Calculated properties

thermal ALD of TiSi2 on Si-terminated C49-TiSi2(021) (axes a < c < b) from TiF4, then Si3H8 (doses: 10 Pa for 2 s then 100 Pa for 10 s, with 5 s purges) was studied in a mean-field microkinetic model on rev-vdW-DF2 (worse than guessing on published processes) (remark: this model missed its lab check; some by-products' volatility is assumed; no growth of TiSi2; that may be false, as this functional puts deposition too far uphill), where its net growth per cycle (GPC) of Si at 100 °C equals 0.00 atoms/nm² and its net growth per cycle (GPC) of Ti at 100 °C equals 0.00 atoms/nm².
Within optB86b-vdW on r2SCAN geometries, vacancy-mediated migration of Ca in copper dialuminide [I4/mcm] (substitutional on the Al site, paired with V_Al) (remark: not checked against measurements) is found to have an impurity–vacancy binding energy (positive if attractive) of 1.38 eV.
Within DFT (PBEsol), randomly placed S atoms on N sites in zirconium(III) nitride [Fm-3m] (N-site fraction 6%, overall site fraction 2.9/100) is found to have a mass per unit volume of 7.28 g/cc and a volume change relative to the perfect crystal with the same number of lattice sites (uncertainty at least 0.5 percentage points) of 2.6 %.
The reaction C-C + HBr → C-Br + H-C of one molecule with one C-C bond in C96H54 model of a-C:H at 36 at% H (low-product site with a 1.55 Å C–C bond, target C bound to 1 H and 2 C, leaving C bound to 1 H and 3 C inclined at 103°, 114° and 117° to the bond) was studied in r2SCAN+rVV10 (remark: this method missed its lab check on reaction energies; the glass is a bond-switching model; the molecule splits at another bond first), where its ΔG of reaction at 25 °C, 1 bar per gas equals 0.64 eV, its ΔG of reaction at 400 °C, 1 bar per gas equals 1.23 eV and its ΔG of reaction at 900 °C, 1 bar per gas equals 1.99 eV.